{"formula": "NbS2", "sg": "P4_2/mnm", "case": "(100) surface, film thickness 9.0 Å", "xc": "DFT (PBEsol)", "surface energy σ [J m-2]": 0.60}
{"formula": "ScGaO3", "sg": "C2/m", "case": "(100) surface, film thickness 6.3 Å", "xc": "DFT (PBEsol)", "surface energy σ [J m-2]": 0.57}
{"formula": "ordered In0.5Ga0.25Al0.25P", "sg": "I-4", "case": "neutral In-site vacancy (site 1 of 2), 32 atoms per supercell", "xc": "r²SCAN+D3(BJ)", "remark": "doubtful", "total spin moment per cell [Bohr magnetons]": 0.182, "largest local spin magnetic moment μ_spin [Bohr magnetons]": 0.023}
{"formula": "Li2CrF6", "sg": "P4_2/mnm", "case": "Fe substituting for Cr, site fraction 1/4", "xc": "DFT (PBEsol)", "unit cell dimension a [Å]": 4.575, "lattice parameter c [Å]": 8.878, "⟨d_NN⟩ (dopant site, 6-fold coordination) [Å]": 1.870, "ΔV/V (per-atom volumes) [%]": 0.313}
{"formula": "TiNbN2", "sg": "I4_1/amd", "case": "(001) surface, film thickness 4.3 Å", "xc": "DFT (PBEsol)", "surface energy σ [J m-2]": 1.43}
{"formula": "CaCN2", "sg": "C2/m", "case": "neutral C-site vacancy, 32-atom simulation cell, -0.5% equibiaxial strain parallel to (0001)", "xc": "rSCAN", "largest local spin magnetic moment μ_spin [Bohr magnetons]": 0.541}
{"formula": "WTe2", "case": "2D sheet", "xc": "DFT (PBE)", "CBM depth below vacuum [eV]": 3.40}
{"formula": "NaAgTiWO6", "sg": "R3", "xc": "DFT (PBE)", "volume [A^3/atom]": 11.9}